Calculated properties

tetragonal RhMn2O6 (P42/mnm, #136); r2SCAN meta-GGA; formation energy per atom -1.63 eV per atom